DFT results

Gd$_2$Li$_2$In (P4/mbm, no. 127) was studied in DFT-r2SCAN, where its bulk modulus B equals 40 GPa.

Within MACE-MPA-0 (machine-learned potential), MoPd$_3$ (R$\bar{3}$m, no. 166) is found to have a bulk modulus B of 180 GPa.

CsFeSb (P4/nmm, no. 129) was studied in mBEEF, where its cell volume per atom equals 41.3 A^3/atom.

Mg$_2$Zn$_3$S$_2$Se$_3$ (Imm2, no. 44) (+2% biaxial (010) strain at constant perpendicular cell length) was studied in DFT-PBEsol, where its calculated energy gap equals 1.66 eV.

Within DFT-r2SCAN, HfCrAl$_6$ (P4/mmm, no. 123) is found to have a total magnetic moment per atom of 0.29 μ_B/atom.

Within DFT-r2SCAN, GdAgSe2 (I41md) (at 3 GPa) is found to have a largest local magnetic moment (spin contribution) of 6.752 μB.

Within DFT-r2SCAN, AlB$_3$N$_4$ (R3m, no. 160) is found to have a formation energy from the elements of -1.14 eV atom⁻¹.

SnPb$_2$Si$_{13}$ (P$\bar{4}$2m, no. 111) ((001)-plane biaxial strain: -2.4%) was studied in PET-MAD-S 1.6 (machine-learned potential), where its cell volume per atom equals 22.5 A^3/atom.

Within HSE12s, BaCoC2O6 (R-3m) (spins alternating (10-10) planes) is found to have a largest local magnetic moment (spin contribution) of 2.759 μB.

TlNiAlF$_6$ (P312, no. 149) was studied in DFT-PBEsol (remark: without LO-TO splitting), where its maximum zone-center phonon frequency (no LO-TO splitting) equals 564 cm^-1.

Within DFT-HSE06, HgWO$_4$ (I4$_1$/a, no. 88) is found to have a calculated energy gap of 3.45 eV.

Within rev-vdW-DF2, SnPt$_2$S$_2$Se$_4$ (P3m1, no. 156) (uniaxial strain ∥ [1$\bar{1}$00]: +2.4%, transverse dimensions constant) is found to have a D(E) averaged from about 0.2 eV below to about 0.2 eV above E$_F$ of 0.149 states/eV per atom, an elastic strain energy of 5.328 meV atom⁻¹ and a σ$_{uniaxial}$ (tensile > 0) of 3.331 GPa.

BaAs (P$\bar{6}$m2, no. 187) was studied in DFT-r2SCAN, where its mass density equals 4.819 g cm⁻³, its average nearest-neighbor distance equals 2.996 Å, its unit cell dimension a equals 5.177 Å, its cell length c equals 6.302 Å and its avg. 1NN shell distance (As site) equals 2.604 Å.

Pd₂Sn₃U (P6/mmm) was studied in HISS (remark: not the ground state), where its total magnetic moment per atom equals 0.45 μ_B/atom.

Within DFT-r2SCAN, Cr$_8$Ir (I4/mmm, no. 139) (uniaxial strain ∥ [001]: -1.5%) is found to have a D(E) averaged from about 0.2 eV below to about 0.2 eV above E$_F$ of 0.908 states/eV per atom and a σ$_{uniaxial}$ (tensile > 0) of -7.026 GPa.

Ni$_2$Ag$_2$In$_5$Bi (P3m1, no. 156) was studied in SevenNet-l3i5 (machine-learned potential), where its formation energy from the elements equals -0.03 eV atom⁻¹.

MgZnS$_2$ (P$\bar{4}$m2, no. 115) ((001)-plane biaxial strain: +1.5%) was studied in SCAN, where its elastic strain energy equals 2.409 meV atom⁻¹ and its average in-plane stress (σ$_{xx}$ + σ$_{yy}$)/2 (tensile > 0) equals 1.229 GPa.

TlGaF$_6$ (R$\bar{3}$, no. 148) ((0001)-plane biaxial strain: +3%) was studied in DFT-r2SCAN, where its elastic strain energy equals 1.016 meV atom⁻¹ and its average in-plane stress (σ$_{xx}$ + σ$_{yy}$)/2 (tensile > 0) equals 0.867 GPa.

Within DFT-PBEsol, Rb$_4$F$_3$Br (Pmmm, no. 47) is found to have a conduction-band effective mass of 0.45 m_0.

Within rev-vdW-DF2, MnGeTe$_3$ (R$\bar{3}$, no. 148) (↑↓↑↓ spin stacking of (10$\bar{1}$0) planes) is found to have a D(E) averaged from about 0.4 eV below to about 0.4 eV above E$_F$ of 0.639 states/eV per atom, a largest local magnetic moment (spin contribution) of 3.046 μB and an energy difference ΔE with respect to the ferromagnetically initialised state of 54.25 meV per Mn atom.

TiMoN$_2$ (Pmm2, no. 25) was studied in PET-MAD-S 1.6 (machine-learned potential), where its formation energy from the elements equals -1.26 eV atom⁻¹.

Within DFT-HSE06, CaSi$_4$O$_4$ (I4$_1$/amd, no. 141) is found to have a mass density of 1.862 g cm⁻³, an average nearest-neighbor distance of 1.725 Å, a unit cell dimension a of 7.274 Å, a cell length c of 14.59 Å and an avg. 1NN shell distance (Si site) of 1.699 Å.

CoCu4Ag4 (I4/mmm) was studied in r2SCAN+rVV10 (remark: not the ground state), where its D(E) averaged from about 0.2 eV below to about 0.2 eV above E$_F$ equals 0.298 states/eV per atom, its near-E$_F$ spin polarization equals -14.39 % and its largest local magnetic moment (spin contribution) equals 1.990 μB.

Within DFT-HSE06, a 2D sheet of VI$_3$ (remark: doubtful: the cells may be in different spin or electronic states, so their differences needn't come from the stated change) is found to have a calculated energy gap of 0.00 eV.